First-principles data

Mg3Ga2GeO8 [Cm], neutral O vacancy (site 8 of 8), 28-atom cell, from the pure elements; PBEsol; formation energy: 5.71 eV
Mg1 Ni4 Ti1 [F-43m], neutral nickel-on-titanium antisite defect, 24-atom cell, from the pure elements; r2SCAN; formation energy: 2.10 eV
Ga2 La1 Sr1 [P-1], neutral native gallium interstitial, 32-atom cell, from the pure elements; PET-MAD-S 1.6 (machine-learned potential); formation energy: 0.84 eV
EuGe2-type BaSi2, neutral interstitial gold, 27-atom cell, Ba-rich; OFR2 (remark: doubtful: it includes the strain energy of another functional's geometry); formation energy: 1.25 eV
Al3 C3 Lu1 [P63/mmc], neutral lutetium vacancy, 56-atom cell, from the pure elements; optB88-vdW (remark: doubtful: it includes the strain energy of another functional's geometry); formation energy: 5.91 eV
ordered Sr0.25Ca0.75Ag [Pmm2], neutral silver vacancy (next to 2 Ag, 5 Ca and 2 Sr), 32-atom cell, from the pure elements; r2SCAN; formation energy: 0.79 eV
Au2 Nb2 Rh1 [Immm], neutral niobium-on-gold antisite defect, 35-atom cell, from the pure elements; LDA (remark: doubtful: it includes the strain energy of another functional's geometry); formation energy: 0.53 eV
Ba2AgIn3Sn4 [P-4m2], neutral Ag-on-In antisite (5-fold site), 30-atom cell, from the pure elements; r2SCAN+SOC (remark: doubtful: it includes the strain energy of another functional's geometry); formation energy: -0.26 eV
B4 P3 Sb1 [Amm2], neutral native antimony interstitial, 64-atom cell, from the pure elements; HSE06 (remark: doubtful: it includes the strain energy of another functional's geometry); formation energy: 7.11 eV
WFe4Zn [F-43m], neutral Fe-on-Zn antisite, 24-atom cell, from the pure elements; PET-OMat-S (machine-learned potential); formation energy: 0.13 eV
Nb1 O10 V1 W2 [P4mm], neutral oxygen vacancy (next to 1 Nb), 28-atom cell, from the pure elements; PBEsol (remark: doubtful); formation energy: 5.63 eV
IrPd3 [I4/mmm], neutral Pd-on-Ir antisite, 32-atom cell, Ir-rich; r2SCAN+SOC (remark: doubtful: it includes the strain energy of another functional's geometry); formation energy: -0.80 eV
Cl2 I4 Rb2 Th1 [C2/m], neutral thorium vacancy, 36-atom cell, from the pure elements; HSE06; formation energy: 9.95 eV
Br1 Cl2 Mn1 Rb1 [I4/mcm], neutral manganese vacancy, 40-atom cell, from the pure elements; PBEsol; formation energy: 1.54 eV
Mg3Zn4S2Se5 [R3m], neutral Mg vacancy (next to 1 S and 3 Se), 42-atom cell, from the pure elements; r2SCAN; formation energy: 5.51 eV
Al12 V1 [Im-3], neutral aluminum vacancy, 52-atom cell, Al-rich; LDA (remark: doubtful: it includes the strain energy of another functional's geometry); formation energy: 1.71 eV
Ca1 Cu4 In1 [F-43m], neutral indium vacancy, 24-atom cell, from the pure elements; PBEsol; formation energy: 1.80 eV
La2Ni2Zn [Immm], neutral La vacancy, 30-atom cell, from the pure elements; HSE06 (remark: doubtful: it includes the strain energy of another functional's geometry); formation energy: 1.97 eV
Ge1 K1 Rb1 Zn1 [Amm2], neutral zinc vacancy, 32-atom cell, from the pure elements; r2SCAN+rVV10; formation energy: 1.57 eV
Cr1 Mo6 N8 Ti1 [P-1], neutral interstitial carbon, 32-atom cell, from the pure elements; HSE06 (remark: doubtful: it includes the strain energy of another functional's geometry); formation energy: 3.14 eV
Cu3 Ga4 In1 O8 [Pmm2], neutral copper vacancy (site 2 of 3), 32-atom cell, from the pure elements; r2SCAN+D3(BJ); formation energy: 0.56 eV
SrCu2SnSb2 [P-3m1], neutral Sb vacancy, 24-atom cell, from the pure elements; HSE06 (remark: doubtful: it includes the strain energy of another functional's geometry); formation energy: 2.68 eV
ordered Si0.5Ge0.25Sn0.25 [I212121], neutral silicon-on-tin antisite defect, 32-atom cell, from the pure elements; LDA (remark: doubtful: it includes the strain energy of another functional's geometry); formation energy: 0.02 eV
Ba2LaZrO6 [C2/m], neutral O vacancy (3-fold site), 30-atom cell, from the pure elements; PBEsol; formation energy: -0.09 eV